Within transition-state theory on optB88-vdW//r2SCAN+rVV10 (no better than guessing on published processes), the initial uptake of bis(cyclopentadienyl)ruthenium after the inhibitor acetylacetone (enol) (100 Pa; a layer with a one-molecule gap in each cell wherever it stays) on bare Cu(111) vs. methylated a-SiO2 as a SiOCH model (2.8 nm⁻² Si-CH3, 1.4 nm⁻² OH) (precursor supplied at 10 Pa) (remark: r2SCAN+rVV10 missed its lab check on sticking probabilities; first steps on ideal surfaces, not a film's selectivity; one patch of a glass that a learned potential made; the slab may have a lower form; this approach missed its lab check on selectivity; uptake on Cu(111) is rough; uptake on SiOCH may be too low) is found to have a log10 of the uptake rate on Cu(111) over that on SiOCH (150 °C) of 11.2, a log10 of the uptake rate on Cu(111) over that on SiOCH (250 °C) of 8.3 and a log10 of the uptake rate on Cu(111) over that on SiOCH (350 °C) of 6.5.